We ran r2SCAN+rVV10 on In_5/β-Si<sub>3</sub>N<sub>4</sub>(0001) (bare surface) (energetically best mounded or standing shape) (remark: the heaped form may be barely stable, or a saddle; the surface is metastable, as it has a lower form) and found that its shortest In-In distance in the cluster is 2.80 Å, its d<sub>min</sub>(N_surf) is 2.19 Å, its net Bader charge of the cluster is 2.40 e, its sum of the Hirshfeld spin moments of the cluster atoms is 0.5 Bohr magnetons and its cluster–support adhesion energy, E<sub>adh</sub> (gas-phase cluster fixed in the adsorbed geometry as reference, positive for binding) is 10.21 eV.

We ran r2SCAN+rVV10 on a supported In_6 cluster on a single layer of MoSe<sub>2</sub> (energetically best mounded or standing shape) and found that its shortest In-In distance in the cluster is 2.89 Å, its d<sub>min</sub>(Se_surf) is 2.99 Å, its net Bader charge of the cluster is 0.62 e, its sum of the Hirshfeld spin moments of the cluster atoms is 0.0 Bohr magnetons and its cluster–support adhesion energy, E<sub>adh</sub> (gas-phase cluster fixed in the adsorbed geometry as reference, positive for binding) is 1.63 eV.

When a 2-atom In cluster on TiN(111), with a full layer of NH in the places of the next N (lowest flat-lying form) is calculated with r2SCAN+rVV10 (remark: an idealized termination), the shortest In-In distance in the cluster is 3.33 Å, the d<sub>min</sub>(N_surf) is 2.35 Å, the net Bader charge of the cluster is 1.28 e, the sum of the Hirshfeld spin moments of the cluster atoms is 0.0 Bohr magnetons and the cluster–support adhesion energy, E<sub>adh</sub> (gas-phase cluster fixed in the adsorbed geometry as reference, positive for binding) is 2.45 eV.

We ran r2SCAN+rVV10 on a 5-atom In cluster on CH<sub>3</sub>-terminated Si(111), with one CH<sub>3</sub> per top-layer Si atom (energetically best mounded or standing shape) and found that its shortest In-In distance in the cluster is 2.81 Å, its d<sub>min</sub>(H_surf) is 2.90 Å, its net Bader charge of the cluster is 0.08 e, its sum of the Hirshfeld spin moments of the cluster atoms is 0.9 Bohr magnetons and its cluster–support adhesion energy, E<sub>adh</sub> (gas-phase cluster fixed in the adsorbed geometry as reference, positive for binding) is 0.66 eV.